DFT results

* Co5Fe3 in Pmmm: PET-OMat-S (machine-learned potential) (remark: without LO-TO splitting) highest Γ-point phonon frequency 292 cm⁻¹
* CoFe4Mn2Ni5 in Pmm2: MEAM (force field) (remark: without LO-TO splitting) highest Γ-point phonon frequency 277 cm⁻¹
* AlCo4Pt4 in I4/mmm: LDA (remark: without LO-TO splitting) highest Γ-point phonon frequency 356 cm⁻¹
* Au2Lu in P6/mmm: r²SCAN (remark: without LO-TO splitting) highest Γ-point phonon frequency 155 cm⁻¹
* rhombohedral gallium fluoride: PBEsol (remark: without LO-TO splitting) highest Γ-point phonon frequency 641 cm⁻¹
* Mo2NbTaTi4 in P-4m2: PET-OMat-S (machine-learned potential) (remark: without LO-TO splitting) highest Γ-point phonon frequency 224 cm⁻¹
* AgGdOSe in P4/nmm: r²SCAN (remark: without LO-TO splitting) highest Γ-point phonon frequency 479 cm⁻¹
* Cs2F6LiRh in Fm-3m: PET-MAD-S 1.6 (machine-learned potential) (remark: without LO-TO splitting) highest Γ-point phonon frequency 480 cm⁻¹
* AsGaInN in Pmm2: MACE-MPA-0 (machine-learned potential) (remark: doubtful: it relaxed to a cell whose proportions differ from the given one's by over 8%; without LO-TO splitting) highest Γ-point phonon frequency 407 cm⁻¹
* CoMo3Ni2Si3 in P3m1: MACE-MPA-0 (machine-learned potential) (remark: without LO-TO splitting) highest Γ-point phonon frequency 306 cm⁻¹
* Ag2CdS2 in P21/c: r²SCAN (remark: without LO-TO splitting) highest Γ-point phonon frequency 318 cm⁻¹
* BeCdS4Zn2 in I-42m: PET-OMat-S (machine-learned potential) (remark: without LO-TO splitting) highest Γ-point phonon frequency 509 cm⁻¹
* As2Ba6K3O3Sb in C2/m: MACE-MPA-0 (machine-learned potential) (remark: without LO-TO splitting) highest Γ-point phonon frequency 325 cm⁻¹
* BiIn4S3 in I4/mmm: PBEsol (remark: without LO-TO splitting) highest Γ-point phonon frequency 201 cm⁻¹
* C4H11NO2Te in Pmn21, at 1.5 GPa: rVV10 (remark: without LO-TO splitting) highest Γ-point phonon frequency 3254 cm⁻¹
* CsFrNaSb in P-3m1: PBEsol (remark: without LO-TO splitting) highest Γ-point phonon frequency 133 cm⁻¹